Simulation summary

Formula & Functional & Length of the breaking Si-Br bond in the transition state [Å] & abs(ν$_{imag}$) at the TS, rigid slab [cm^-1] & q$_{ads}$(TS), net Bader charge [e] & Zero-point energy contribution to the forward activation barrier [eV] \\
\hline
SiHBr(a) → SiH(a) + Br(a) on the Si-terminated (111) face of TiSi$_{2}$, Strukturbericht C54 & rev-vdW-DF2 & 3.06 & 78 & -0.59 & -0.03 \\